formula, space group, system, method, remark, result
TiV3O7, "P1, #1", random mixed crystal, r2SCAN+U, -, E_form -2.71 eV atom⁻¹
YRh2Si2 (001) surface, "I4/mmm, #139", half a plane of Y termination above Si, r²SCAN, -, "shift of the outer Y atoms toward the vacuum, relative to the slab midplane -0.36 Å"
DyB2C2 (001) surface, "P4/mbm, #127", half a plane of Dy termination above B2C2, r²SCAN, -, half the trace of the surface stress tensor (tensile positive) 1.5 N/m
Aurivillius-phase Bi2W2O9, "Pbcn, #60", interstitial W (W_i), r2SCAN with HSE06 band edges, further charges may be stable, number of unpaired electrons (q = 0) 0.00
Mg2NF, I41/amd, N vacancy, DD-RSH-CAM, further charges may be stable, (3+/2+) triple donor level above the valence band 1.58 eV; (3+/2+) triple donor level below the conduction band 3.31 eV; (2+/1+) double donor level above the valence band 2.00 eV; (2+/1+) double donor level below the conduction band 2.88 eV; (1+/0) donor level above the valence band 4.84 eV; (1+/0) donor level below the conduction band 0.04 eV
corundum (alumina), -, F–O defect pair (F_O–O_i), HSE06, the host may rearrange around F_O–O_i(+1), Eb for F_O (q = +1) + O_i (q = 0) ⇌ (F_O-O_i) (q = +1) (isolated defects minus complex) 0.44 eV
RhGeTe3, "R-3, #148", "substitutional Sb on the Te site (Sb_Te), at the defect's most favorable μ limit", r2SCAN+rVV10 with HSE06 band edges, -, defect formation energy at mid-gap 1.00 eV
Sr2Cu3O4Cl2 (001) surface, "I4/mmm, #139", "half a plane of Cl termination above Sr, from the bulk band edges", HSE06, -, ionization potential (IP) 5.96 eV